1. (001) In3AsS2 surface [Immm], 11.9 Å slab: PBEsol density of states within about 0.2 eV of the Fermi energy 0.342 states/eV per atom
2. Mn3Pt12Sn [P4/mmm]: PBEsol+DMFT max. long-lived d moment (PM state) 3.938 Bohr magnetons, largest instantaneous d-shell moment m_inst 4.044 Bohr magnetons
3. Al5PAs4 [Imm2]: PET-MAD-S 1.6 (machine-learned potential) arithmetic mean of the Voigt and Reuss shear moduli 41.34 GPa, VRH Young's modulus 103.6 GPa, Voigt-Reuss-Hill Poisson ratio ν_VRH 0.253, Vickers hardness predicted by an empirical model 6.242 GPa, longitudinal sound velocity v_l (polycrystalline) 6.024 km/s, v_t (polycrystal) 3.463 km/s
4. (001) Rh2MgSi surface [Cmcm], 14.0 Å slab: r2SCAN+rVV10 work function Φ 4.03 eV
5. SrTaNiAs2 [F222]: PBEsol density of states within about 0.4 eV of the Fermi energy 0.712 states/eV per atom, arithmetic mean of the Voigt and Reuss shear moduli 27.76 GPa, VRH Young's modulus 74.60 GPa, Voigt-Reuss-Hill Poisson ratio ν_VRH 0.344, longitudinal sound velocity v_l (polycrystalline) 3.838 km/s, v_t (polycrystal) 1.873 km/s
6. TiTaSi3C5 [Cm]: r²SCAN calculated bandgap energy 0.00 eV
7. AuNi3Sr2Sb4 [C222], Si substitutional on Sb (Si_Sb) (site 1 of 3), 1-in-12 replacement: MS-B86bl (remark: doubtful: it includes the strain energy of another functional's geometry) substitution energy 0.40 eV
8. LaScNiS3 [P21/m], P substituting for S (4-fold site), 1 in 12: r²SCAN (remark: doubtful: the moment doesn't fit the electron count, so bands are partly filled on this k-mesh) total spin moment per cell 0.681 Bohr magnetons, maximum spin magnetic moment on a single atom 0.202 Bohr magnetons
9. Bi4Au2Ba [P42/mnm]: PBEsol+D3(BJ) density of states within about 0.4 eV of the Fermi energy 0.451 states/eV per atom
10. PtB (platinum monoboride) [I4/mmm], (100) surface, 9.5 Å slab: r2SCAN+D3(BJ)-ATM+SOC γ_surf 2.33 J/m2
11. CrNaSe2 [P-3m1], Mn substitutional on Cr (Mn_Cr), 1-in-9 replacement: r²SCAN a-axis lattice constant 3.754 Å, unit-cell edge length c 6.845 Å, mean dopant-site bond length (CN = 6) 2.611 Å, volume change per atom 0.388 %
12. GaAl4As5 [I-4m2], (100) surface, 8.0 Å film: vdW-DF3-opt2 E_vac − E_CBM 4.32 eV
13. GaAlPSb [Cm], (010) surface, 6.1 Å film: HISS calculated direct band gap 1.559 eV
14. (010) Sc2Ge2Se5 surface [Cm], 8.2 Å slab: r²SCAN γ_surf 0.31 J/m2
15. CdFe2O4 (cadmium ferrite) [I41/amd], neutral interstitial O (O_i), 28 atoms/cell: WC calculated highest occupied to lowest unoccupied eigenvalue gap 0.000 eV
16. FeNb2O6 [C2/m], (001) surface, 11.9 Å film: r2SCAN+rVV10 maximum spin magnetic moment on a single atom 3.438 Bohr magnetons